## Cu₂CdSnSSe₃ (Cm, monoclinic), +2% [010] uniaxial strain
r2SCAN results
remark: without LO-TO splitting
top zone-centre optical mode: 310 cm-1

## In₄P₂AsSb (P4̄2m, tetragonal)
TASK results
directional harmonic mean hole mass ⟨1/mh*⟩⁻¹: 0.124 m₀